First-principles data

Calculations on GaNb4S8 [F-43m] (r2SCAN structure) with r²SCAN with spin–orbit coupling + Boltzmann transport with a constant mean free path (remark: the same calculation in r2SCAN missed its lab check) yield an initial slope dρ_H/dB of the ordinary Hall resistivity at 295 K (negative if electron-like) of -9.81 ×10⁻¹⁰ m³/C.